Calculated properties

1. sp²-bonded a-BN, one N2 molecule, at one cell's bottleneck, in a ring of 8 B and 8 N atoms, centred 2.1 Å from the nearest atom of the undisturbed glass, closest contact N to B 1.97 Å, at the transition state: r²SCAN+rVV10 (remark: the glass is a bond-switching model; for the intact gas, which may also react with the glass) harmonic wavenumber of the guest with the glass held still (highest mode) 2350 cm-1, harmonic wavenumber of the guest with the glass held still (2nd highest mode) 390 cm-1, harmonic wavenumber of the guest with the glass held still (3rd highest mode) 360 cm-1, harmonic wavenumber of the guest with the glass held still (4th highest mode) 220 cm-1, harmonic wavenumber of the guest with the glass held still (5th highest mode) 170 cm-1